DFT results

compound, space group, method, bulk elastic modulus [GPa]
Ge3SiTa8, #89, DFT (PBEsol), 218
AuCuInGaTeSe3, P1, r2SCAN meta-GGA, 51
Ga3InN3Sb, #6, PET-OMat-S (machine-learned potential), 50
CaK2S4Sn, #10, DFT (PBEsol), 41
As4Ga4InP, #160, GFN1-xTB (tight binding), 61
CdCu2Se2SiTe2, #5, HISS, 58
KNa2As, Fm-3m, SevenNet-l3i5+D3(BJ) (machine-learned potential), 26
GePb5Sn2, #6, r2SCAN meta-GGA, 34
S3TeZr2, #156, HSE06+D3(BJ), 42
Co2P2Zr, #164, MACE-MPA-0 (machine-learned potential), 152
AsGaIn4P4, #44, GFN1-xTB (tight binding), 67
BeS4Zn3, #115, DFT (PBEsol), 83
Mg2SnGeO6, R3, r2SCAN meta-GGA, 173
Mg4NiRh, #65, DFT (PBEsol), 60
Rb4SeTe, #123, DFT (PBEsol), 14
Rh3Sn2Y, #183, PET-OMat-S (machine-learned potential), 121